Simulation summary

DFT (r2SCAN) predicts that monoclinic EuCdB5O10 in P21/c, #14 has a root mean square displacement (RMSD) of B along the crystallographic a axis at 298 K of 0.073 angstrom, a r.m.s. amplitude of vibration of boron parallel to the b axis at 298 K of 0.068 angstrom, a u_rms of B along c at 298 K of 0.073 angstrom, a root mean square displacement (RMSD) of O along the crystallographic a axis at 298 K of 0.081 angstrom, a r.m.s. amplitude of vibration of oxygen parallel to the b axis at 298 K of 0.077 angstrom and a u_rms of O along c at 298 K of 0.082 angstrom.

r²SCAN+U predicts that rhombohedral MnHfF6 in R-3, #148 has a u_rms of Mn along c at 298 K of 0.097 angstrom, a root-mean-square displacement of manganese perpendicular to the c axis at 298 K of 0.103 angstrom, a u_rms of Hf along c at 298 K of 0.091 angstrom, a root-mean-square displacement of hafnium perpendicular to the c axis at 298 K of 0.097 angstrom, a u_rms of F along c at 298 K of 0.156 angstrom and a root-mean-square displacement of fluorine perpendicular to the c axis at 298 K of 0.152 angstrom.

r²SCAN+U+rVV10 gives alpha-CoI2 a u_rms of Co along c at 298 K of 0.184 angstrom, a root-mean-square displacement of cobalt perpendicular to the c axis at 298 K of 0.116 angstrom, a u_rms of I along c at 298 K of 0.157 angstrom and a root-mean-square displacement of iodine perpendicular to the c axis at 298 K of 0.121 angstrom.

r²SCAN+U gives monoclinic RbCrV2O7 in P2/c, #13 a root mean square displacement (RMSD) of Rb along the crystallographic a axis at 298 K of 0.135 angstrom, a r.m.s. amplitude of vibration of rubidium parallel to the b axis at 298 K of 0.116 angstrom, a u_rms of Rb along c at 298 K of 0.116 angstrom, a root mean square displacement (RMSD) of Cr along the crystallographic a axis at 298 K of 0.080 angstrom, a r.m.s. amplitude of vibration of chromium parallel to the b axis at 298 K of 0.059 angstrom and a u_rms of Cr along c at 298 K of 0.060 angstrom.

DFT (r2SCAN) gives KCu(CO3)F in Pmc21 a root mean square displacement (RMSD) of C along the crystallographic a axis at 298 K of 0.105 angstrom, a r.m.s. amplitude of vibration of carbon parallel to the b axis at 298 K of 0.102 angstrom, a u_rms of C along c at 298 K of 0.084 angstrom, a root mean square displacement (RMSD) of O along the crystallographic a axis at 298 K of 0.145 angstrom, a r.m.s. amplitude of vibration of oxygen parallel to the b axis at 298 K of 0.111 angstrom and a u_rms of O along c at 298 K of 0.093 angstrom.

DFT (r2SCAN) predicts that triclinic Pb2VO2F5 in P-1, #2 has a root mean square displacement (RMSD) of Pb along the crystallographic a axis at 298 K of 0.121 angstrom, a r.m.s. amplitude of vibration of lead parallel to the b axis at 298 K of 0.116 angstrom, a u_rms of Pb along c at 298 K of 0.116 angstrom, a root mean square displacement (RMSD) of V along the crystallographic a axis at 298 K of 0.107 angstrom, a r.m.s. amplitude of vibration of vanadium parallel to the b axis at 298 K of 0.102 angstrom and a u_rms of V along c at 298 K of 0.099 angstrom.

DFT (r2SCAN) predicts that BaMg5Si3 in Cmcm has a root mean square displacement (RMSD) of Si along the crystallographic a axis at 298 K of 0.095 angstrom, a r.m.s. amplitude of vibration of silicon parallel to the b axis at 298 K of 0.110 angstrom and a u_rms of Si along c at 298 K of 0.096 angstrom.

DFT (r2SCAN) gives triclinic MgTiO3 in P-1, #2 a root mean square displacement (RMSD) of Mg along the crystallographic a axis at 298 K of 0.078 angstrom, a r.m.s. amplitude of vibration of magnesium parallel to the b axis at 298 K of 0.097 angstrom, a u_rms of Mg along c at 298 K of 0.090 angstrom, a root mean square displacement (RMSD) of Ti along the crystallographic a axis at 298 K of 0.073 angstrom, a r.m.s. amplitude of vibration of titanium parallel to the b axis at 298 K of 0.069 angstrom and a u_rms of Ti along c at 298 K of 0.093 angstrom.

DFT (r2SCAN) gives monoclinic PbZrO3 in P21/c, #14 a root mean square displacement (RMSD) of O along the crystallographic a axis at 298 K of 0.104 angstrom, a r.m.s. amplitude of vibration of oxygen parallel to the b axis at 298 K of 0.091 angstrom and a u_rms of O along c at 298 K of 0.102 angstrom.

DFT (r2SCAN) gives trigonal Ba3MgPt2O9 in P-3m1, #164 a u_rms of O along c at 298 K of 0.101 angstrom and a root-mean-square displacement of oxygen perpendicular to the c axis at 298 K of 0.103 angstrom.

r²SCAN+U predicts that MgZnMnO4 in Imma has a root mean square displacement (RMSD) of Mn along the crystallographic a axis at 298 K of 0.052 angstrom, a r.m.s. amplitude of vibration of manganese parallel to the b axis at 298 K of 0.058 angstrom, a u_rms of Mn along c at 298 K of 0.054 angstrom, a root mean square displacement (RMSD) of O along the crystallographic a axis at 298 K of 0.065 angstrom, a r.m.s. amplitude of vibration of oxygen parallel to the b axis at 298 K of 0.069 angstrom and a u_rms of O along c at 298 K of 0.066 angstrom.

DFT (r2SCAN) gives tetragonal BaGd2PdO5 in P4/mbm, #127 a u_rms of Ba along c at 298 K of 0.092 angstrom, a root-mean-square displacement of barium perpendicular to the c axis at 298 K of 0.083 angstrom, a u_rms of Gd along c at 298 K of 0.068 angstrom, a root-mean-square displacement of gadolinium perpendicular to the c axis at 298 K of 0.065 angstrom, a u_rms of Pd along c at 298 K of 0.052 angstrom and a root-mean-square displacement of palladium perpendicular to the c axis at 298 K of 0.064 angstrom.

DFT (r2SCAN) predicts that monoclinic Ba2Cu2O3 in C2/m, #12 has a root mean square displacement (RMSD) of O along the crystallographic a axis at 298 K of 0.123 angstrom, a r.m.s. amplitude of vibration of oxygen parallel to the b axis at 298 K of 0.162 angstrom and a u_rms of O along c at 298 K of 0.124 angstrom.

DFT (r2SCAN) gives tetragonal SrAgSeF in P4/nmm, #129 a u_rms of Ag along c at 298 K of 0.142 angstrom, a root-mean-square displacement of silver perpendicular to the c axis at 298 K of 0.147 angstrom, a u_rms of Sr along c at 298 K of 0.104 angstrom, a root-mean-square displacement of strontium perpendicular to the c axis at 298 K of 0.093 angstrom, a u_rms of Se along c at 298 K of 0.102 angstrom and a root-mean-square displacement of selenium perpendicular to the c axis at 298 K of 0.099 angstrom.

DFT (r2SCAN) gives orthorhombic Li4GeO4 in Cmcm, #63 a root mean square displacement (RMSD) of O along the crystallographic a axis at 298 K of 0.083 angstrom, a r.m.s. amplitude of vibration of oxygen parallel to the b axis at 298 K of 0.084 angstrom and a u_rms of O along c at 298 K of 0.079 angstrom.

DFT (r2SCAN) gives monoclinic Cu2HgGeTeS3 in Cm, #8 a root mean square displacement (RMSD) of S along the crystallographic a axis at 298 K of 0.100 angstrom, a r.m.s. amplitude of vibration of sulfur parallel to the b axis at 298 K of 0.105 angstrom and a u_rms of S along c at 298 K of 0.102 angstrom.